DFT results

Within GGA-PBEsol, V4WC4O in R-3m is found to have a ΔEf of -0.67 eV/atom.
Within WC, KLiAgF6 in P-31c (remark: doubtful: it includes the strain energy of another functional's geometry) is found to have a ΔEf of -1.78 eV/atom.